Relaxed structures from a DFT study of RhCp(CO)2 adsorbed on Rh(111) precovered with 7.6 CO per nm²

They can include metastable forms and reference structures, such as a clean host or a free molecule. Learned potentials proposed many of the starting structures, and made any amorphous part.

A slab (C19H5O14Rh101), relaxed in rev-vdW-DF2 with the first 50 atoms held:
139
Lattice="13.4753 0 0 -6.7377 11.67 0 0 0 27.5" pbc="T T F"
Rh 0 1.556 6
Rh 2.695 1.556 6
Rh 5.39 1.556 6
Rh 8.085 1.556 6
Rh 10.78 1.556 6
Rh -1.347 3.89 6
Rh 1.348 3.89 6
Rh 4.043 3.89 6
Rh 6.738 3.89 6
Rh 9.433 3.89 6
Rh -2.695 6.224 6
Rh 0 6.224 6
Rh 2.695 6.224 6
Rh 5.39 6.224 6
Rh 8.085 6.224 6
Rh -4.043 8.558 6
Rh -1.347 8.558 6
Rh 1.348 8.558 6
Rh 4.043 8.558 6
Rh 6.738 8.558 6
Rh -5.39 10.892 6
Rh -2.695 10.892 6
Rh 0 10.892 6
Rh 2.695 10.892 6
Rh 5.39 10.892 6
Rh 1.348 0.778 8.2
Rh 4.043 0.778 8.2
Rh 6.738 0.778 8.2
Rh 9.433 0.778 8.2
Rh 12.128 0.778 8.2
Rh 0 3.112 8.2
Rh 2.695 3.112 8.2
Rh 5.39 3.112 8.2
Rh 8.085 3.112 8.2
Rh 10.78 3.112 8.2
Rh -1.347 5.446 8.2
Rh 1.348 5.446 8.2
Rh 4.043 5.446 8.2
Rh 6.738 5.446 8.2
Rh 9.433 5.446 8.2
Rh -2.695 7.78 8.2
Rh 0 7.78 8.2
Rh 2.695 7.78 8.2
Rh 5.39 7.78 8.2
Rh 8.085 7.78 8.2
Rh -4.043 10.114 8.2
Rh -1.347 10.114 8.2
Rh 1.348 10.114 8.2
Rh 4.043 10.114 8.2
Rh 6.738 10.114 8.2
Rh -0.001 0.002 10.357
Rh 10.777 -0.001 10.367
Rh 1.346 2.337 10.367
Rh 4.046 2.334 10.36
Rh 6.724 2.344 10.352
Rh 9.432 2.337 10.374
Rh 12.103 2.327 10.382
Rh -2.69 4.668 10.369
Rh 0.003 4.669 10.358
Rh 2.69 4.654 10.381
Rh 5.387 4.664 10.362
Rh 8.087 4.681 10.371
Rh -4.045 7.004 10.379
Rh -1.342 7.003 10.364
Rh 1.35 7.001 10.358
Rh 4.04 7.005 10.35
Rh 6.746 6.999 10.38
Rh -5.383 9.328 10.365
Rh -2.701 9.336 10.379
Rh -0.002 9.333 10.363
Rh 5.388 9.336 10.353
Rh 2.681 9.354 10.398
Rh -4.038 11.665 10.379
Rh -1.362 11.66 10.367
Rh 1.348 11.669 10.371
Rh 8.062 1.571 12.525
Rh 5.372 10.901 12.495
Rh 0.01 1.542 12.579
Rh 5.425 1.536 12.57
Rh 2.687 1.552 12.62
Rh -1.326 3.878 12.575
Rh 6.776 3.871 12.568
Rh 9.437 3.884 12.601
Rh 0.027 6.209 12.564
Rh 2.701 6.22 12.567
Rh 5.378 6.228 12.632
Rh -4.06 8.563 12.584
Rh 4.072 8.56 12.567
Rh 0.004 10.902 12.583
Rh 10.806 1.546 12.734
Rh 1.331 3.896 12.679
Rh 4.053 3.885 12.682
Rh -2.671 6.237 12.679
Rh 8.098 6.204 12.672
Rh -1.363 8.551 12.681
Rh 1.353 8.557 12.659
Rh 6.721 8.568 12.657
Rh -5.413 10.889 12.656
Rh -2.678 10.893 12.672
Rh 2.718 10.876 12.739
C 4.028 2.245 14.01
C -2.62 4.613 13.99
C 5.401 4.744 14.025
C 1.445 6.944 13.993
C 0.021 9.423 14.022
C 1.31 0.714 14.067
C 5.355 7.787 14.069
C 8.021 9.348 14.064
C -2.289 7.55 14.183
C 1.105 3.863 14.517
C 8.174 6.159 14.514
C -2.658 10.847 14.516
C 11.185 1.442 14.628
C 2.98 10.596 14.634
Rh 9.141 0.958 14.825
O 1.283 0.778 15.243
O 4.112 2.176 15.191
O -2.608 4.516 15.176
O 5.538 4.676 15.2
O 1.414 6.864 15.174
O 5.29 7.801 15.245
O -5.353 9.287 15.239
O 0.04 9.515 15.206
O -2.372 7.596 15.351
O 11.988 1.568 15.475
O 3.258 9.845 15.49
H 6.216 1.071 15.621
H 7.556 3.425 15.6
O 0.981 3.841 15.658
O 8.223 6.122 15.663
O -2.642 10.825 15.665
C 7.217 1.242 16.008
C 7.924 2.483 15.995
C 9.187 2.274 16.642
C 8.045 0.274 16.665
H 9.961 3.027 16.764
H 1.054 10.896 16.807
C 9.254 0.914 17.074
H 10.091 0.441 17.581

A slab (C19H5O14Rh101), relaxed in rev-vdW-DF2 with the first 50 atoms held:
139
Lattice="13.4753 0 0 -6.7377 11.67 0 0 0 27.5" pbc="T T F"
Rh 0 1.556 6
Rh 2.695 1.556 6
Rh 5.39 1.556 6
Rh 8.085 1.556 6
Rh 10.78 1.556 6
Rh -1.347 3.89 6
Rh 1.348 3.89 6
Rh 4.043 3.89 6
Rh 6.738 3.89 6
Rh 9.433 3.89 6
Rh -2.695 6.224 6
Rh 0 6.224 6
Rh 2.695 6.224 6
Rh 5.39 6.224 6
Rh 8.085 6.224 6
Rh -4.043 8.558 6
Rh -1.347 8.558 6
Rh 1.348 8.558 6
Rh 4.043 8.558 6
Rh 6.738 8.558 6
Rh -5.39 10.892 6
Rh -2.695 10.892 6
Rh 0 10.892 6
Rh 2.695 10.892 6
Rh 5.39 10.892 6
Rh 1.348 0.778 8.2
Rh 4.043 0.778 8.2
Rh 6.738 0.778 8.2
Rh 9.433 0.778 8.2
Rh 12.128 0.778 8.2
Rh 0 3.112 8.2
Rh 2.695 3.112 8.2
Rh 5.39 3.112 8.2
Rh 8.085 3.112 8.2
Rh 10.78 3.112 8.2
Rh -1.347 5.446 8.2
Rh 1.348 5.446 8.2
Rh 4.043 5.446 8.2
Rh 6.738 5.446 8.2
Rh 9.433 5.446 8.2
Rh -2.695 7.78 8.2
Rh 0 7.78 8.2
Rh 2.695 7.78 8.2
Rh 5.39 7.78 8.2
Rh 8.085 7.78 8.2
Rh -4.043 10.114 8.2
Rh -1.347 10.114 8.2
Rh 1.348 10.114 8.2
Rh 4.043 10.114 8.2
Rh 6.738 10.114 8.2
Rh 6.73 2.347 10.346
Rh -0.001 0.002 10.357
Rh 10.777 -0.001 10.367
Rh 1.348 2.336 10.372
Rh 4.041 2.332 10.356
Rh 9.436 2.335 10.371
Rh 12.103 2.327 10.387
Rh -2.689 4.67 10.365
Rh 0.002 4.671 10.357
Rh 2.685 4.657 10.383
Rh 5.387 4.671 10.365
Rh 8.088 4.676 10.355
Rh -1.342 7.004 10.364
Rh 1.346 7.002 10.361
Rh 4.042 7.005 10.369
Rh 6.739 7.003 10.379
Rh 9.42 7 10.385
Rh -5.382 9.331 10.364
Rh -2.701 9.337 10.379
Rh -0.002 9.331 10.366
Rh 5.386 9.336 10.353
Rh 2.679 9.351 10.398
Rh -4.038 11.669 10.381
Rh -1.36 11.661 10.366
Rh 1.348 11.666 10.366
Rh 8.061 1.569 12.513
Rh 6.784 3.866 12.5
Rh 5.372 10.908 12.496
Rh 0.008 1.535 12.582
Rh 2.694 1.562 12.637
Rh 5.423 1.565 12.568
Rh -1.337 3.886 12.577
Rh 4.061 3.892 12.641
Rh 9.432 3.888 12.596
Rh 0.026 6.209 12.555
Rh 2.707 6.21 12.647
Rh -4.058 8.558 12.593
Rh 4.072 8.584 12.572
Rh 6.73 8.566 12.642
Rh 0.002 10.905 12.578
Rh 10.799 1.547 12.745
Rh 1.299 3.88 12.68
Rh -2.686 6.24 12.664
Rh 5.374 6.219 12.689
Rh 8.063 6.182 12.674
Rh 1.354 8.55 12.666
Rh -1.366 8.552 12.675
Rh -5.408 10.892 12.656
Rh -2.676 10.904 12.666
Rh 2.713 10.875 12.734
C 4.107 2.344 14.016
C -2.644 4.638 13.986
C 1.422 6.947 14.038
C -0.007 9.423 14.02
C 1.308 0.722 14.07
C 4.042 5.333 14.106
C 5.406 7.936 14.073
C 8.061 9.324 14.058
C -2.403 7.601 14.157
C 1.006 3.848 14.509
C 7.936 5.989 14.503
C -2.677 10.892 14.51
C 11.14 1.461 14.649
C 2.963 10.605 14.636
Rh 9.095 0.949 14.816
O 1.278 0.785 15.246
O 4.194 2.277 15.198
O -2.629 4.554 15.173
O 1.288 6.89 15.21
O 5.346 7.942 15.248
O -5.34 9.273 15.235
O 0.018 9.537 15.201
O 4.039 5.338 15.285
O -2.501 7.648 15.326
H 7.173 3.222 15.417
O 11.929 1.604 15.505
O 3.243 9.851 15.489
H 6.189 0.707 15.625
O 0.852 3.837 15.648
O 7.876 5.861 15.647
O -2.675 10.888 15.66
C 7.67 2.375 15.883
C 7.15 1.051 15.991
C 8.955 2.393 16.52
H 9.62 3.251 16.581
C 8.1 0.262 16.724
H 1.253 10.874 16.948
C 9.205 1.089 17.065
H 10.1 0.782 17.6

A slab (C19H5O14Rh101), relaxed in rev-vdW-DF2 with the first 50 atoms held:
139
Lattice="13.4753 0 0 -6.7377 11.67 0 0 0 27.5" pbc="T T F"
Rh 0 1.556 6
Rh 2.695 1.556 6
Rh 5.39 1.556 6
Rh 8.085 1.556 6
Rh 10.78 1.556 6
Rh -1.347 3.89 6
Rh 1.348 3.89 6
Rh 4.043 3.89 6
Rh 6.738 3.89 6
Rh 9.433 3.89 6
Rh -2.695 6.224 6
Rh 0 6.224 6
Rh 2.695 6.224 6
Rh 5.39 6.224 6
Rh 8.085 6.224 6
Rh -4.043 8.558 6
Rh -1.347 8.558 6
Rh 1.348 8.558 6
Rh 4.043 8.558 6
Rh 6.738 8.558 6
Rh -5.39 10.892 6
Rh -2.695 10.892 6
Rh 0 10.892 6
Rh 2.695 10.892 6
Rh 5.39 10.892 6
Rh 1.348 0.778 8.2
Rh 4.043 0.778 8.2
Rh 6.738 0.778 8.2
Rh 9.433 0.778 8.2
Rh 12.128 0.778 8.2
Rh 0 3.112 8.2
Rh 2.695 3.112 8.2
Rh 5.39 3.112 8.2
Rh 8.085 3.112 8.2
Rh 10.78 3.112 8.2
Rh -1.347 5.446 8.2
Rh 1.348 5.446 8.2
Rh 4.043 5.446 8.2
Rh 6.738 5.446 8.2
Rh 9.433 5.446 8.2
Rh -2.695 7.78 8.2
Rh 0 7.78 8.2
Rh 2.695 7.78 8.2
Rh 5.39 7.78 8.2
Rh 8.085 7.78 8.2
Rh -4.043 10.114 8.2
Rh -1.347 10.114 8.2
Rh 1.348 10.114 8.2
Rh 4.043 10.114 8.2
Rh 6.738 10.114 8.2
Rh 6.726 2.34 10.347
Rh 5.396 9.339 10.339
Rh 0.003 0.004 10.359
Rh 8.089 0.001 10.369
Rh 10.783 0.002 10.366
Rh 1.346 2.341 10.37
Rh 4.046 2.332 10.357
Rh 9.435 2.336 10.371
Rh 12.108 2.334 10.385
Rh -2.689 4.665 10.363
Rh 0.002 4.672 10.385
Rh 2.702 4.659 10.377
Rh 5.387 4.665 10.364
Rh 8.089 4.684 10.367
Rh -1.338 6.997 10.376
Rh 1.346 7.006 10.361
Rh 4.034 6.999 10.36
Rh 6.74 6.999 10.379
Rh 9.428 7.001 10.381
Rh -2.699 9.335 10.381
Rh 0.002 9.334 10.357
Rh 8.086 9.327 10.358
Rh 2.687 9.357 10.389
Rh -4.036 11.663 10.376
Rh -1.36 11.661 10.364
Rh 8.073 1.566 12.523
Rh 5.373 10.865 12.498
Rh 0.015 1.541 12.585
Rh 2.687 1.54 12.617
Rh 5.436 1.525 12.564
Rh -1.329 3.877 12.576
Rh 6.783 3.859 12.566
Rh 9.435 3.884 12.598
Rh -2.69 6.236 12.636
Rh 2.684 6.231 12.576
Rh -1.353 8.551 12.64
Rh 1.352 8.566 12.575
Rh 4.063 8.563 12.574
Rh 6.738 8.575 12.571
Rh -5.406 10.884 12.65
Rh 0.009 10.909 12.584
Rh 10.816 1.547 12.726
Rh 1.352 3.898 12.679
Rh 4.056 3.854 12.679
Rh 0.041 6.22 12.676
Rh 5.381 6.216 12.67
Rh 8.059 6.21 12.672
Rh -4.037 8.551 12.65
Rh -2.67 10.899 12.673
Rh 2.726 10.877 12.749
C 4.048 2.207 14.001
C 5.484 4.634 14.005
C -2.663 4.655 13.975
C 3.967 7.086 13.993
C 7.994 9.348 14.044
C 0.069 9.381 13.975
C 1.285 0.689 14.066
C -2.687 7.759 14.09
C 1.401 3.79 14.526
C 8.052 6.194 14.516
C 0.135 6.375 14.515
C -2.631 10.863 14.517
C 11.202 1.501 14.618
C 3.093 10.643 14.632
Rh 9.165 0.971 14.823
O 1.266 0.745 15.243
O 4.133 2.136 15.183
O -2.642 4.584 15.164
O 5.571 4.59 15.189
O 3.86 7.064 15.171
O 7.926 9.28 15.223
O 0.125 9.427 15.163
O -2.684 7.762 15.27
O 11.998 1.667 15.464
O 3.474 9.931 15.484
H 6.242 1.059 15.619
H 7.563 3.421 15.621
O 1.443 3.718 15.672
O 8.072 6.168 15.666
O 0.177 6.474 15.66
O -2.603 10.837 15.666
C 7.241 1.232 16.007
C 7.938 2.479 16.008
C 8.078 0.262 16.652
C 9.202 2.274 16.651
H 9.971 3.032 16.78
H 1.096 10.882 16.783
C 9.282 0.91 17.069
H 10.124 0.439 17.569

A slab (C19H5O14Rh101), relaxed in rev-vdW-DF2 with the first 50 atoms held:
139
Lattice="13.4753 0 0 -6.7377 11.67 0 0 0 27.5" pbc="T T F"
Rh 0 1.556 6
Rh 2.695 1.556 6
Rh 5.39 1.556 6
Rh 8.085 1.556 6
Rh 10.78 1.556 6
Rh -1.347 3.89 6
Rh 1.348 3.89 6
Rh 4.043 3.89 6
Rh 6.738 3.89 6
Rh 9.433 3.89 6
Rh -2.695 6.224 6
Rh 0 6.224 6
Rh 2.695 6.224 6
Rh 5.39 6.224 6
Rh 8.085 6.224 6
Rh -4.043 8.558 6
Rh -1.347 8.558 6
Rh 1.348 8.558 6
Rh 4.043 8.558 6
Rh 6.738 8.558 6
Rh -5.39 10.892 6
Rh -2.695 10.892 6
Rh 0 10.892 6
Rh 2.695 10.892 6
Rh 5.39 10.892 6
Rh 1.348 0.778 8.2
Rh 4.043 0.778 8.2
Rh 6.738 0.778 8.2
Rh 9.433 0.778 8.2
Rh 12.128 0.778 8.2
Rh 0 3.112 8.2
Rh 2.695 3.112 8.2
Rh 5.39 3.112 8.2
Rh 8.085 3.112 8.2
Rh 10.78 3.112 8.2
Rh -1.347 5.446 8.2
Rh 1.348 5.446 8.2
Rh 4.043 5.446 8.2
Rh 6.738 5.446 8.2
Rh 9.433 5.446 8.2
Rh -2.695 7.78 8.2
Rh 0 7.78 8.2
Rh 2.695 7.78 8.2
Rh 5.39 7.78 8.2
Rh 8.085 7.78 8.2
Rh -4.043 10.114 8.2
Rh -1.347 10.114 8.2
Rh 1.348 10.114 8.2
Rh 4.043 10.114 8.2
Rh 6.738 10.114 8.2
Rh 5.386 4.669 10.344
Rh 1.342 7.003 10.348
Rh 2.698 0.004 10.362
Rh 10.777 0.009 10.37
Rh 1.341 2.336 10.361
Rh 4.039 2.333 10.361
Rh 6.739 2.337 10.364
Rh 9.42 2.333 10.361
Rh 12.113 2.329 10.383
Rh -0.009 4.661 10.365
Rh 2.692 4.668 10.363
Rh 8.085 4.669 10.371
Rh 10.771 4.675 10.355
Rh -4.043 7.021 10.398
Rh -1.347 7.005 10.367
Rh 4.038 6.998 10.354
Rh 6.736 7.004 10.36
Rh -2.698 9.332 10.365
Rh -0.004 9.332 10.371
Rh 2.696 9.339 10.361
Rh 5.393 9.341 10.355
Rh 8.082 9.333 10.364
Rh -1.346 11.664 10.378
Rh 1.328 11.663 10.382
Rh 6.738 11.667 10.361
Rh 2.719 1.55 12.572
Rh 0.01 1.565 12.635
Rh 8.075 1.559 12.585
Rh -1.336 3.872 12.576
Rh 4.042 3.922 12.583
Rh 6.7 3.882 12.584
Rh 9.45 3.915 12.577
Rh 2.677 6.228 12.58
Rh 5.389 6.219 12.581
Rh -0.002 6.253 12.591
Rh 1.363 8.542 12.584
Rh -1.353 8.57 12.589
Rh 4.061 8.553 12.584
Rh 6.718 8.555 12.579
Rh -5.408 10.893 12.595
Rh -2.696 10.905 12.596
Rh 2.7 10.907 12.588
Rh 5.391 10.896 12.582
Rh 5.376 1.563 12.659
Rh 10.729 1.559 12.68
Rh 1.338 3.889 12.672
Rh -2.701 6.218 12.656
Rh 8.086 6.213 12.666
Rh -4.048 8.619 12.673
Rh 0.003 10.861 12.693
C 3.973 0.828 14.03
C 6.739 2.385 14.008
C -0.017 3.147 14.042
C 2.734 4.694 13.995
C -1.3 6.987 14.004
C 6.685 6.995 14.004
C 2.757 9.3 13.957
C -6.717 11.634 14.001
C 9.426 5.395 14.07
C 10.464 1.575 14.51
C -4.047 8.929 14.499
C -0.111 10.689 14.529
O 2.753 9.341 15.143
O 3.884 0.779 15.213
O 6.838 2.415 15.189
O -0.187 3.149 15.218
O 2.854 4.74 15.179
O 9.429 5.291 15.247
O -1.234 7.056 15.188
O 6.6 7.066 15.184
O 6.743 11.578 15.187
O -4.043 9.089 15.639
O 10.333 1.588 15.654
O -0.18 10.594 15.673
H 2.177 2.259 16.431
O 1.473 7.229 17.071
C 1.931 2.563 17.444
C 1.163 6.168 17.379
H -0.018 1.532 17.822
Rh 0.68 4.429 17.925
C -1.156 4.859 17.863
O -2.277 5.104 17.873
H 3.6 3.967 17.958
C 0.772 2.188 18.179
C 2.673 3.48 18.251
C 0.848 2.799 19.482
C 2.034 3.58 19.537
H 0.118 2.687 20.279
H 2.377 4.172 20.38
